reaction of adsorbed MoCl with adsorbed H to give adsorbed Mo and adsorbed HCl on the (321) surface of molybdenum; rev-vdW-DF2 (remark: this method missed its lab check; probably too high; only an estimate, as no saddle converged; the top lies below the separated reactants or products); activation energy E_a (reference: reactants adsorbed separately): 2.34 eV
the reaction Ru(cymene)(chd)* + O* → Ru(cyclo[CH2CHCHCHCHCH])(cymene)* + OH* on Ru(0001), chd: 1,3-cyclohexadiene, cymene: p-cymene; r²SCAN+rVV10//rev-vdW-DF2 (remark: the same calculation in rev-vdW-DF2 missed its lab check); activation energy E_a (reference: reactants adsorbed separately): 2.07 eV